the RPA on the volume (on PBEsol's orbitals) predicts that Na5LiB6O12 (space group P1) has an equilibrium volume V_0 within the random phase approximation (RPA) of 8.28 Å³/atom. r²SCAN+U predicts that Co1 Na1 O4 Ta1 (space group No. 12) has a net magnetic moment μ of 0.00 μB/atom. r2SCAN meta-GGA predicts that Ba1 In1 N5 Nb2 (space group No. 194) has a volume of 15.8 Å³/atom. As measured, MgTe (phase not stated) has a band gap of 3.5 eV (approximate value). an optimally tuned hybrid with spin-orbit coupling predicts that B8 magnesium telluride has a computed bandgap energy of 1.58 eV. r2SCAN meta-GGA gives Nb6Mn6BeSi3BP (space group P3) a crystal density of 6.93 g/cm3, a decomposition energy ΔE_d (compound minus competing phases) of 43 meV/atom, an atomisation energy per atom of 5.29 eV atom⁻¹ and a density of states at the Fermi energy of 0.65 per eV per atom. r2SCAN meta-GGA predicts that the (311) surface plane of C15 ZrNi2 (NSP calculation) has a surface energy of 2.12 J/m2. r2SCAN meta-GGA gives Mn1 O1 Ru2 Ti3 (space group No. 227) a crystal density of 7.46 g/cm3, a decomposition energy ΔE_d (compound minus competing phases) of 186 meV/atom, an atomisation energy per atom of 5.77 eV atom⁻¹ and a density of states at the Fermi energy of 0.76 per eV per atom. HSE06 with spin-orbit coupling predicts that Se1 Sn1 Te1 (space group No. 11) has a computed bandgap energy of 0.00 eV.